Computed values

Formula & Space group & Method & Result & measured \\
\hline
orthorhombic SbN₂F₅ & Immm, no. 71 & r²SCAN+rVV10 shifted to the HSE06 gap & index of refraction along a at a wavelength of 589 nm 1.38; refractive index nb at 589 nm 1.49; n (E ∥ c, λ = 589 nm) 1.41 & - \\
K2Hg3Te2 & C2/m & r²SCAN+rVV10 shifted to the HSE06 gap & 589 nm refractive index along an indicatrix axis inclined at 32° to a 2.97; refractive index nb at 589 nm 4.08; principal refractive index at 589 nm (axis inclined 40° to c) 4.33 & - \\
tetragonal AmCs₂F₈ & I4/mmm, no. 139 & r²SCAN shifted to the HSE06 gap & ordinary index no at 589 nm (E ⊥ c) 1.70; n (E ∥ c, λ = 589 nm) 1.72 & - \\
monoclinic USc₂K₃Se₆ & C2/m, no. 12 & r²SCAN+rVV10 shifted to the HSE06 gap & principal refractive index at 589 nm (29° from b) 1.97; 589 nm refractive index along an indicatrix axis inclined at 29° to a 2.09; n(589 nm) nearly ⊥ ab 2.30 & - \\
orthorhombic BiMg₂O₆P & Cmcm, no. 63 & r²SCAN shifted to the HSE06 gap & index of refraction along a at a wavelength of 589 nm 1.87; refractive index nb at 589 nm 1.82; n (E ∥ c, λ = 589 nm) 1.90 & - \\
tetragonal EuTl₂P₄O₁₂ & I-4, no. 82 & r²SCAN shifted to the HSE06 gap & ordinary index no at 589 nm (E ⊥ c) 1.98; n (E ∥ c, λ = 589 nm) 2.12 & - \\
orthorhombic TaSc₂LiN₄ & Fmm2, no. 42 & r²SCAN shifted to the HSE06 gap & index of refraction along a at a wavelength of 589 nm 3.21; refractive index nb at 589 nm 2.99; n (E ∥ c, λ = 589 nm) 3.10 & - \\
monoclinic EuNa₄Ge₂Te₆ & C2, no. 5 & r²SCAN+rVV10 shifted to the HSE06 gap & refractive index n for 589 nm light polarised nearly normal to the b–c plane 2.44; principal refractive index at 589 nm (axis inclined 8° to c) 2.42; principal refractive index at 589 nm (8° from b) 2.52 & - \\
C26H28N6 & P-1 & r²SCAN+rVV10 shifted to the HSE06 gap & principal refractive index at 589 nm (axis inclined 11° to c) 1.61; principal refractive index at 589 nm approximately along b* 1.80; 589 nm refractive index along an indicatrix axis inclined at 10° to a 1.83 & - \\
Rb2Mg2BiAs & P4mm & r²SCAN+rVV10 shifted to the HSE06 gap & ordinary index no at 589 nm (E ⊥ c) 3.16; n (E ∥ c, λ = 589 nm) 3.24 & - \\
SrPb3Br8 & R-3m & r²SCAN+rVV10 shifted to the HSE06 gap & ordinary index no at 589 nm (E ⊥ c) 2.19; n (E ∥ c, λ = 589 nm) 2.09 & - \\
orthorhombic Li₂CsBr₂Cl & Cmcm, no. 63 & r²SCAN+rVV10 shifted to the HSE06 gap & index of refraction along a at a wavelength of 589 nm 1.69; refractive index nb at 589 nm 1.68; n (E ∥ c, λ = 589 nm) 1.69 & - \\
Ca2Cu(Te2O4F2)(TeO3)2 & P-1 & r²SCAN shifted to the HSE06 gap & principal refractive index at 589 nm (52° from b) 1.73; 589 nm refractive index along an indicatrix axis inclined at 48° to a 1.85; principal refractive index at 589 nm (42° from b) 1.86 & - \\
monoclinic MnRbIBr₂ & P2₁/m, no. 11 & r²SCAN+U+rVV10 shifted to the HSE06 gap & n (E ∥ c, λ = 589 nm) 1.84; refractive index nb at 589 nm 1.86; RI (589 nm, ⊥ bc plane) 1.90 & - \\
orthorhombic Cs₂VO₈P₂ & Pnma, no. 62 & r²SCAN+U shifted to the HSE06 gap & index of refraction along a at a wavelength of 589 nm 1.68; refractive index nb at 589 nm 1.59; n (E ∥ c, λ = 589 nm) 1.61 & - \\
monoclinic MnZnBaF₇ & P2₁/c, no. 14 & r²SCAN+U shifted to the HSE06 gap & 589 nm refractive index along an indicatrix axis inclined at 20° to a 1.54; refractive index nb at 589 nm 1.58; principal refractive index at 589 nm (axis inclined 24° to c) 1.61 & - \\
RbCdAsO4 & P21/m & r²SCAN shifted to the HSE06 gap & n(589 nm) nearly ⊥ ab 1.71; refractive index nb at 589 nm 1.71; 589 nm refractive index along an indicatrix axis inclined at 8° to a 1.76 & - \\
ZrCuSiAs-type ZnLaAsO & - & r²SCAN shifted to the HSE06 gap & ordinary index no at 589 nm (E ⊥ c) 3.37; n (E ∥ c, λ = 589 nm) 3.07 & - \\
WSb2O6 & Aea2 & r²SCAN shifted to the HSE06 gap & index of refraction along a at a wavelength of 589 nm 2.36; refractive index nb at 589 nm 2.53; n (E ∥ c, λ = 589 nm) 2.39 & WSb2O6 (tungstibite, P21212): refractive index = 2.4 (single crystal, at 589 nm, middle principal value), refractive index = 2.285 (single crystal, at 589 nm, least principal value) \\
triclinic KS₆Br & P-1, no. 2 & r²SCAN+rVV10 shifted to the HSE06 gap & principal refractive index at 589 nm (23° from b) 1.92; principal refractive index at 589 nm (axis inclined 33° to c) 2.02; 589 nm refractive index along an indicatrix axis inclined at 3° to a 2.54 & - \\
CsAg2TaS4 & Ama2 & r²SCAN+rVV10 shifted to the HSE06 gap & index of refraction along a at a wavelength of 589 nm 2.30; refractive index nb at 589 nm 2.36; n (E ∥ c, λ = 589 nm) 2.40 & - \\
orthorhombic V₂SrO₅ & Pmmn, no. 59 & r²SCAN+U shifted to the HSE06 gap & index of refraction along a at a wavelength of 589 nm 1.97; refractive index nb at 589 nm 2.01; n (E ∥ c, λ = 589 nm) 2.10 & - \\
tetragonal RbAlN₄H₈ & P4/n, no. 85 & r²SCAN+rVV10 shifted to the HSE06 gap & ordinary index no at 589 nm (E ⊥ c) 1.66; n (E ∥ c, λ = 589 nm) 1.63 & - \\
monoclinic C₁₆H₁₆Br₂O₄S₂ & C2/c, no. 15 & r²SCAN+rVV10 shifted to the HSE06 gap & RI (589 nm, ⊥ bc plane) 1.68; refractive index nb at 589 nm 1.85; n (E ∥ c, λ = 589 nm) 1.91 & - \\
monoclinic GaKSe₂ & C2/c, no. 15 & r²SCAN+rVV10 shifted to the HSE06 gap & refractive index n for 589 nm light polarised normal to (001) 2.29; refractive index nb at 589 nm 2.35; index of refraction along a at a wavelength of 589 nm 2.35 & - \\
brownmillerite-type Cr₂Ca₂O₅ & - & r²SCAN+U shifted to the HSE06 gap & index of refraction along a at a wavelength of 589 nm 2.34; refractive index nb at 589 nm 2.02; n (E ∥ c, λ = 589 nm) 2.03 & - \\
CdZnGeSe4 & I-4 & r²SCAN+rVV10 shifted to the HSE06 gap & ordinary index no at 589 nm (E ⊥ c) 2.97; n (E ∥ c, λ = 589 nm) 2.99 & - \\
monoclinic MgNaRbCl₄ & P2₁/m, no. 11 & r²SCAN+rVV10 shifted to the HSE06 gap & refractive index nb at 589 nm 1.59; index of refraction along a at a wavelength of 589 nm 1.60; refractive index n for 589 nm light polarised normal to (001) 1.60 & - \\
monoclinic ZrCdK₂O₄ & P2/m, no. 10 & r²SCAN shifted to the HSE06 gap & n(589 nm) nearly ⊥ ab 1.86; refractive index nb at 589 nm 1.97; 589 nm refractive index along an indicatrix axis inclined at 10° to a 1.99 & - \\
Ca2InAlF8 & P2/m & r²SCAN shifted to the HSE06 gap & principal refractive index at 589 nm (axis inclined 12° to c) 1.60; refractive index nb at 589 nm 1.62; 589 nm refractive index along an indicatrix axis inclined at 13° to a 1.73 & - \\
monoclinic Ag₂Ca₂F₇ & C2/m, no. 12 & r²SCAN shifted to the HSE06 gap & 589 nm refractive index along an indicatrix axis inclined at 22° to a 0.15; refractive index nb at 589 nm 1.31; principal refractive index at 589 nm (axis inclined 33° to c) 1.47 & - \\
NaUO2Br2 & Amm2 & r²SCAN+U shifted to the HSE06 gap & index of refraction along a at a wavelength of 589 nm 1.86; refractive index nb at 589 nm 1.86; n (E ∥ c, λ = 589 nm) 1.85 & - \\